{"compound": "Np2F9", "space_group": "P422", "method": "r2SCAN meta-GGA", "volume [Å³/atom]": 12.0}